DFT results

| Crystal | Space group | System | Theory | Remark | Result |
|---|---|---|---|---|---|
| Ge(100)-(2×1), with one H on each dimer atom | - | C atom (in C6H18N3Zr; bonded to 3 H and N; one of 6 alike) of the adsorbed product of the step Ge-H* + Zr(NMe2)4 → Ge-Zr(NMe2)3* + HNMe2, coverage 0.78 per nm² | r2SCAN on r2SCAN+rVV10 geometries | the product may have lower forms | Bader charge of C (ground state) 0.40 e; Bader charge of C (with the core hole, counting its charge) -0.76 e; adsorbate's gain of Bader electrons with the core hole (which overstates the charge transfer) 0.17; range of the initial-state C 1s shifts over the like atoms (highest less lowest) 0.24 eV |
| wolfram | - | Mn–vacancy pair moving on the W sublattice, path: the lowest for long-range travel | PBEsol | - | migration barrier 1.57 eV |
| alpha-Al2O3 | R-3c | Y on Al's site next to Zn on Al's site, in its lowest form at each charge | HSE06 | the supercell may bias an open shell's anisotropy; not checked against measurements | lowest principal value of the elastic dipole (positive if it expands the crystal) (charge +1, Fermi level at the valence band top) 27.0 eV; middle principal value of the elastic dipole (positive if it expands the crystal) (charge +1, Fermi level at the valence band top) 30.7 eV; highest principal value of the elastic dipole (positive if it expands the crystal) (charge +1, Fermi level at the valence band top) 36.3 eV |
| clean Cu(110) surface | - | surface Cu atom (bonded to 2 H and 7 Cu; 0.2 Å above the adsorbate-free surface's top heavy atom) beside the adsorbed product of the step H2 → H* + H* (H2 dissociates at a bond to H), adsorbate coverage of 0.93 per nm² | RPBE ΔSCF on r2SCAN+rVV10 geometries | the product may have lower forms | core-level Cu 2p3/2 binding energy (from the Fermi level, calibrated to one measured line) 932.69 eV; core-level Cu 2p3/2 binding-energy shift (relative to the substrate's own line) -0.12 eV |
| monoclinic zirconium(IV) oxide | - | vanadium-for-Zr substitution, charge -2, spin 3/2, about C1 symmetry, nucleus: Zr with 7 O at 2.03 to 2.28 Å, 3.14 Å from the atom with the most spin | DD-PBE0 on HSE06 geometries | hardly checked against measurements for such a metal; the isotropic part is numerically unsure by about 3 MHz; the isotropic part lacks core polarization | isotropic ⁹¹Zr hyperfine coupling a -1.63 MHz |
| cyclo[CH(O)CH₂CH₂CHCHCH₂CH₂CH]* → cod* + O* on Ir(100) | - | cod: 1,5-cyclooctadiene | harmonic transition-state theory on rev-vdW-DF2 | this method missed its lab check on barriers | log10 of the forward rate constant in s⁻¹ (200 °C) 5.9; log10 of the forward rate constant in s⁻¹ (300 °C) 7.2; log10 of the forward rate constant in s⁻¹ (400 °C) 8.2; log10 of the backward rate constant in s⁻¹ (300 °C, per site at unit coverages) 1.8 |
| gallium mononitride | - | V(Ga)-Al(Ga) complex, total magnetization (μB): 2 for q = -1, 1 for q = -2 | r²SCAN | the carrier moves to other atoms on the way, and a lower barrier may exist; such barriers missed their lab check, and real ones can be far lower | classical capture barrier from the configuration-coordinate curves (electron capture at charge -1) 0.56 eV; Marcus capture barrier (electron capture at charge -1) 0.31 eV |
| Re | P63/mmc | free-standing 0.63 nm thick (10-11) film, 6 atomic layers, both faces Re-terminated and cut 0.35 Å above the next layer | r²SCAN | - | relaxed interlayer spacing (layers 1 and 2 from the top) 0.229 Å; relaxed interlayer spacing (layers 2 and 3 from the top) 1.864 Å; relaxed interlayer spacing (layers 3 and 4 from the top) 0.158 Å |
| the reaction SiBrCH3* → CH3* + SiBr* on Si-terminated HfSi(210) (axes b < c < a) | - | - | rev-vdW-DF2 | this method missed its lab check | activation barrier from the adsorbed reactant 1.37 eV |
| orthorhombic (Pca2_1) Hf₀.₅Zr₀.₅O₂(001) ferroelectric capacitor with Cu(111) electrodes at zero bias | - | 8 cation layers thick, ordered alloy, fcc Cu strained to match the film, abrupt interfaces, single domain, polarization relative to cubic fluorite | PBEsol with a finer k-mesh on r2SCAN+rVV10 geometries | the same calculation in r2SCAN+rVV10 missed its lab check; includes any change in the interface's bonding | change in the electron barrier on polarization switching (pointing away from the electrode minus toward it) -0.82 eV |
| gallium monophosphide | - | S(P)-N(P) complex, charge +1, atom: S with 4 Ga at 2.43 to 2.52 Å, part of the defect | r2SCAN ΔSCF | such values missed their lab check, which had only other elements; one k-point can split like atoms by about 0.3 eV | core-level S 2p binding-energy shift (relative to S on P's site at charge +1) -0.09 eV; initial-state part of the S 2p shift (relative to S on P's site at charge +1) -0.08 eV; final-state (screening) part of the S 2p shift (relative to S on P's site at charge +1) -0.01 eV |
| the reaction H2* → 2 H* on Si-terminated tetragonal MoSi2(112) precovered with 8.1 Cl per nm² | - | 1.24 nm² cell | rev-vdW-DF2 | this method missed its lab check on clean surfaces' barriers; the surface itself rearranges; the layer rearranges into a lower form than its reference; the layer has a lower arrangement that the search missed; counts from the reactant's rearranged layer; may include a further rebuilding of the surface; DFT didn't follow the whole path | activation barrier from the adsorbed reactant 0.86 eV |